DFT results

When HgTe (F-43m) is measured, the density is 8.17 g/cm³. According to GGA-PBEsol, cinnabar-type HgTe has an a of 4.518 Å, a c-axis length of 10.17 Å, a ρ of 9.095 g cm⁻³, an average nearest-neighbor distance ⟨dNN⟩ of 2.743 Å and a separation of the closest pair of atoms of 2.743 Å.

At the PBE+D3(BJ) level, Cl on the Se site (3-fold site) in rhombohedral Bi2Se3 (-1% equibiaxial strain parallel to (0001), Cl doping level 8.33%) shows an a of 4.104 Å, a c-axis length of 28.78 Å, a mean dopant–neighbour distance over the 3 closest atoms of 2.902 Å and a ΔV_atom/V_atom of 0.549 %.

According to GGA-PBE, MoCrB2 [I41md, tetragonal] has an a of 3.030 Å, a c-axis length of 16.44 Å, a ρ of 7.462 g cm⁻³, an average nearest-neighbor distance ⟨dNN⟩ of 2.031 Å and a separation of the closest pair of atoms of 1.818 Å.

Measurements on MoS2 (P63/mmc) find a = 3.16, c = 12.295 Å (hexagonal MoS2 type). According to r2SCAN+rVV10, 2H-MoS2 has an a of 3.173 Å and a c-axis length of 12.44 Å.

According to GGA-PBE, SiGeO4 [Cmmm] has an a of 6.144 Å, a b of 6.207 Å and a c-axis length of 2.809 Å.

According to GGA-PBEsol, Cu on the Hf site in m-HfO2 (Cu doping level: 25%) has an a of 5.098 Å, a b of 5.047 Å, a c-axis length of 5.246 Å, a mean dopant–neighbour distance over the 7 closest atoms of 2.130 Å and a ΔV_atom/V_atom of -2.802 %.

At the r²SCAN level, Pb substituting for Sn in KSnO3 [P4mm] (12.5% Pb) shows an a of 3.792 Å, a c-axis length of 5.817 Å, a mean dopant–neighbour distance over the 5 closest atoms of 2.122 Å and a ΔV_atom/V_atom of 1.219 %.

At the GGA-PBE level, V substituting for Te in WTeO6 [R-3] (under +1% of biaxial strain in the (0001) plane (on the ordered crystal's own axes), 1 in 4) shows an a of 5.223 Å, a c-axis length of 13.25 Å, a mean dopant–neighbour distance over the 6 closest atoms of 1.898 Å and a ΔV_atom/V_atom of 0.500 %.

At the PBE+D3(BJ) level, Si on the Ga site in ordered In0.5Ga0.5S [R3m, rhombohedral] (substitution level 1/7) shows an a of 3.731 Å, a c-axis length of 23.61 Å, a mean dopant–neighbour distance over the 4 closest atoms of 2.311 Å and a ΔV_atom/V_atom of -0.078 %.

Experimentally, CsPbCl3 (Pm-3m) has a = 5.599 Å (cubic perovskite, above 47 C) and a density of 4.168 g/cm³ (cubic perovskite, 323 K, X-ray density). According to r²SCAN, cubic CsPbCl3 [Pm-3m, cubic] has an a of 5.674 Å, a ρ of 4.059 g cm⁻³, an average nearest-neighbor distance ⟨dNN⟩ of 3.072 Å and an average distance between Cl and its 2 nearest neighbours of 2.837 Å.

According to r²SCAN, Ag on the Pb site in CaBi2Pb [P4/mmm, tetragonal] (Ag doping level: 25%) has an a of 5.108 Å, a c-axis length of 4.556 Å, a mean dopant–neighbour distance over the 12 closest atoms of 3.432 Å and a ΔV_atom/V_atom of -3.199 %.

At the GGA-PBEsol level, Zr3Si3N8 [R3, rhombohedral] shows an a of 9.181 Å and a c-axis length of 6.699 Å.

At the GGA-PBE level, ordered Si0.5Ge0.375Sn0.125 [P3m1, trigonal] shows an a of 4.034 Å and a c-axis length of 13.29 Å.

At the r²SCAN level, Ga substituting for Si (site 4 of 4) in SnSi4C5 [P3m1] (1 in 16) shows an a of 3.176 Å, a c-axis length of 13.14 Å, a mean dopant–neighbour distance over the 4 closest atoms of 2.017 Å and a ΔV_atom/V_atom of 0.551 %.

When Mo2C (P-3m1) is measured, a = 3.002, c = 4.729 Å (Mo2C type, pseudohexagonal) and the density is 9.06 g/cm³ (Mo2C type, hexagonal, x-ray). At the GGA-PBE level, Mo2C [P-3m1, trigonal] shows an a of 3.058 Å, a c-axis length of 4.654 Å, a ρ of 8.982 g cm⁻³, an average nearest-neighbor distance ⟨dNN⟩ of 2.115 Å and a separation of the closest pair of atoms of 2.115 Å.

At the GGA-PBE level, Mn on the Ti site in osbornite (TiN) (substitution level 1/16) (remark: doubtful: a missing or small moment may come from starting with too little spin, or none) shows an a of 4.236 Å, a mean dopant–neighbour distance over the 6 closest atoms of 2.106 Å and a ΔV_atom/V_atom of -0.895 %.